Calculated properties

At the ωB97M-V//ωB97X-D3(BJ) level, the gas-phase ion-pair formation e⁻ + Pd(OH)(hfac) → Pd(hfac)⁺ + OH⁻ + e⁻ (hfac: hexafluoroacetylacetonato) (remark: not checked against measurements) shows a thermochemical threshold at 0 K of 9.43 eV.
According to RPBE//r²SCAN+rVV10, the etch step *Zr + *OH + HF(g) + HF(g) → *Zr-F + HF(g) + H2O(g) (HF turning OH into H2O, with a second HF as the proton's relay) on hydroxylated m-ZrO2(001) with 7.5 bridging OH per nm² (1.07 nm² cell) (remark: not checked against measurements; a better way to the gas may need less) has a ΔE for desorbing both volatile reaction products of 0.74 eV.
At the PBEsol on r²SCAN+rVV10 geometries level, a capacitor at V = 0 (film: wurtzite Zn0.67Mg0.33O (0001), both electrodes: HfN (111) with N termination) (8 cation planes thick, ordered alloy with zigzag chains of the rarer cation, rock-salt HfN strained to fit the film, abrupt single-domain model) (remark: the same calculation in r2SCAN+rVV10 missed its lab check; an electrode reconstructed; a band edge is near the Fermi level in r2SCAN+rVV10, so carriers may spill into the film; includes any change in the interface's bonding) shows a Φ_n(P away from electrode) − Φ_n(P toward electrode) of 0.60 eV.
According to optB88-vdW//rev-vdW-DF2, the reaction Rh(acac)(cod)* + O* → Rh(cyclo[CH2CH2CHCHCH2CHCHCH])(acac)* + OH* on Rh(111) precovered with 5.1 O per nm² (1.57 nm² cell, acac: acetylacetonate, cod: 1,5-cyclooctadiene) (remark: the same calculation in rev-vdW-DF2 missed its lab check on clean surfaces' barriers) has a transition-state energy relative to the separately adsorbed reactants of 1.24 eV.
At the LAK on r²SCAN geometries level, a Zn atom (bonded to 4 O; 2.34 Å from the defect) at interstitial H (charge -1; as a hydroxyl; nearest metals Zn at 2.3 Å, Zn at 2.4 Å, Zn at 2.4 Å, Zn at 2.7 Å and Ga at 2.9 Å) in a-GaZnO (Ga:Zn = 1:2) (remark: such values missed their lab check; a learned potential made the glass; it may ionize in a larger cell; metals trap two of the electrons, and in HSE06 such forms are almost never as stable as charge +1; includes a lasting rearrangement of the glass) shows a ⁶⁷Zn quadrupolar coupling constant C_Q of 19.4 MHz.
According to PBE0-D3(BJ)/SMD//B3LYP-D4, aqueous-phase scission of the aluminum–oxygen bond in AlCl2(H2O)-OAl(OH)2(H2O) (a molecular model for Al2O3) by H2O2 (whose oxygen–oxygen bond stays intact) (3 further explicit waters, etchant at 1 mol/L, a path on which the metal first binds the new group) (remark: this method missed its lab check; the metal has fewer neighbors than in many solids, so may react far more easily than its film; the metal may hold too few waters; ωB97M-V's barriers on metals are below measured ones; forms with a further bridge, which can be much lower, were left out) has a Gibbs energy of activation at 25 °C taken as the largest increase from the reactants or any preceding minimum of 59.5 kJ mol⁻¹ and a log10 of the Eyring rate constant per bond (s⁻¹) at 25 °C and 1 M etchant of 2.4.
At the r2SCAN level, C on Si's site near the interface of nitrided SiO2 on the polar faces of 4H-SiC (6.4 Å into the 4H-SiC from interface 2, the C face, (000-1), of 4H-SiC against nitrided SiO2, at a site bonded to 4 C, Fermi level at the VBM of 4H-SiC, against graphite and Si) (remark: one site in one model; not checked against measurements) shows a formation energy of the defect with charge q = 0 of 3.89 eV.
According to r2SCAN, a Ga atom (bonded to 4 O; to 5 O without the defect; 2.49 Å from the defect) at an O vacancy (charge +2; the missing O was bonded to 4 Ga; nearest metals Ga at 2.0 Å, Ga at 2.1 Å, Ga at 2.5 Å, Ga at 2.7 Å and Ga at 3.1 Å) in amorphous Ga2O3 (remark: not checked against measurements; a learned potential made the glass; without the cell's charged background, about 0.2 eV higher per unit of positive charge; with the core hole its sign may differ) has an initial-state gallium 1s core-electron binding energy minus its mean value in the film without defects of 0.15 eV and an initial-state contribution to the Ga 1s binding energy shift, referenced to the same atom with no defect present of 0.25 eV.
At the HSE06//r²SCAN+rVV10 level, the removal of one surface atom as GeF2(g) on Ge(111):H with one H on every top-layer Ge atom, after uptake of 1.6 HF per nm² (1.25 nm² cell) (remark: not checked against measurements; a rebuilt layer, which a real surface needn't reach; an upper bound) shows a ΔE_removal at the most favorable site found, with any ligands drawn from the surface of 2.62 eV.
At the G0W0@ωB97X-D3(BJ)//ωB97X-D3(BJ) level, gaseous GaCl(PH3) (name: chloro(phosphine)gallium) shows a binding energy of occupied level 1 counted down from the HOMO, degenerate levels counted once of 9.1 eV.
At the r²SCAN+rVV10 on r²SCAN geometries level, an extra Sb atom in organosilicate glass (SiCOH) with one methyl group to three Si (charge 0, mean over cells' lowest sites) (remark: not checked against measurements; the glass is a bond-switching model) shows a heat of solution relative to bulk Sb of 1.99 eV and an E_sol (ref. free Sb atom) of -0.80 eV.
According to r2SCAN, an O atom (bonded to 4 In; 3.59 Å from the defect) at an O vacancy (charge +2; the missing O was bonded to 4 In; nearest metals In at 2.1 Å, In at 2.2 Å, In at 2.5 Å, In at 2.6 Å and Zn at 3.4 Å) in amorphous In-Ga-Zn-O (In:Ga:Zn = 10:1:1) (remark: such values missed their lab check; a learned potential made the glass) has a ¹⁷O quadrupole coupling constant (C_Q) of 2.47 MHz and an electric field gradient asymmetry parameter of 0.29.
At the r²SCAN with HSE06 band edges level, an interstitial Ni atom in CuAu-ordered AlAs2Ga in P-4m2, No. 115 (an ordered alloy) (remark: a lower state may be missing) shows a highest stable charge state of 1 e and a minimum stable charge state of 0.00 e.
At the r²SCAN + transition-state theory with a kT/h prefactor level, an unsaturated bond on a Ge atom bonded to three O atoms, close to the interface of GeO2 on Ge(110) (2.0 Å into the amorphous GeO2 from interface 2, total charge 0, reaction: Ge• + H2 → Ge-H + H) (remark: one path at one site in one model; an end point may not be fully relaxed; not checked against measurements) shows a log10 of the ZPE-corrected forward rate constant in s⁻¹ at 125 °C of -1.4 and a log10 of the ZPE-corrected forward rate constant in s⁻¹ at 400 °C of 4.7.
At the harmonic transition-state theory on r²SCAN+rVV10//rev-vdW-DF2 level, the reaction CH2CHCHCH* → CHCHCHCH* + H* on Al-terminated Ni2Al3(10-11) (remark: the same calculation in rev-vdW-DF2 missed its lab check on barriers) shows a log10 of the forward rate constant in s⁻¹ at 200 °C of -1.3, a log10 of the forward rate constant in s⁻¹ at 300 °C of 1.4, a log10 of the forward rate constant in s⁻¹ at 400 °C of 3.2 and a log10 of the reverse rate coefficient in s⁻¹ per surface site at 300 °C, for unit coverages of the reacting species of 3.1.
At the optB86b-vdW level, AbBcBbA BcCaCcB-stacked bilayer MoSi2N4 with parallel layer orientation (under a vertical pressure of 8 GPa, sites lettered from the bottom, anions in capitals) (remark: not checked against measurements) shows an absolute VBM position (referenced to the vacuum above) of -4.970 eV and an E_C − E_vac,top of -3.718 eV.